Within EAM (force field), Ta3W3Al2 (R32) is found to have a bulk modulus of 214 GPa.
Within PW91, hexagonal diamond Si is found to have a computed smallest direct gap of 1.127 eV. As measured, Si (Fd-3m) has a smallest direct gap of 3.37 eV (0 K, at Gamma point).